Computed values

formula & space group & system & method & remark & result \\
\hline
IGZO & - & lattice O atom given an initial recoil energy, layered, ordered Ga/Zn sites, lattice constants b < a < c, 2 Ga + 2 Zn neighbours, 182 atoms, T = 0 K, PKA direction [0.39 -1 -0.17], 62° from the nearest bond direction, impact parameter 0.5 Å on the O atom 4.2 Å along the path, single run with E_PKA = 14.3 eV & r²SCAN molecular dynamics & may be off, as a trajectory didn't conserve energy well & time of maximum E_pot 106.4 fs; distance of the primary knock-on atom (PKA) from its initial position when the potential energy is highest 3.84 Å; shortest Ga-Ga interatomic distance in the supercell during the trajectory 2.98 Å; Ga–In distance of closest approach in the simulation cell 3.29 Å; Ga–O distance of closest approach in the simulation cell 1.68 Å; Ga–Zn distance of closest approach in the simulation cell 2.69 Å \\
gallium phosphide & F-43m & lattice Ga atom given an initial recoil energy, E_PKA = 18.8 eV, single run, coordination 4 P, 144-atom box, 0 K, recoil angle ≈3° to [100] and 53° to a PKA-to-neighbor bond vector, impact parameter b = 1.8 Å for P 4.2 Å ahead & r²SCAN molecular dynamics & - & time of maximum E_pot 205.3 fs; distance of the primary knock-on atom (PKA) from its initial position when the potential energy is highest 3.47 Å; shortest Ga-Ga interatomic distance in the supercell during the trajectory 1.95 Å; Ga–P distance of closest approach in the simulation cell 2.00 Å; shortest P-P interatomic distance in the supercell during the trajectory 2.43 Å \\
Sb2Te3 & - & recoiling Sb atom, tetradymite structure, bonded to 6 Te, 140-atom cell at 0 K, at r2SCAN+rVV10's lattice, kicked along [-0.07 1 -0.93 -0.04], 44° from pointing at a bonded neighbour, on a line that passes 2.0 Å from the Sb atom 3.8 Å ahead, one trajectory after a recoil of 9.95 eV & r²SCAN molecular dynamics & - & time of maximum E_pot 225.8 fs; distance of the primary knock-on atom (PKA) from its initial position when the potential energy is highest 3.29 Å; shortest Sb-Sb interatomic distance in the supercell during the trajectory 2.75 Å; Sb–Te distance of closest approach in the simulation cell 2.33 Å; shortest Te-Te interatomic distance in the supercell during the trajectory 2.51 Å \\